Computed values

perturbation theory (r2SCAN) gives zinc-blende Ge0.5Si0.5 an ε_inf specified in the AMSET settings of 12.9. the Bethe-Salpeter equation for an X-ray absorption spectrum (on r2SCAN's bands) gives monoclinic Na2K4TeO6 in #14 (remark: at one of O's 3 sites) a BSE absorption cross-section at the first O K-edge peak of 1.67 Mb.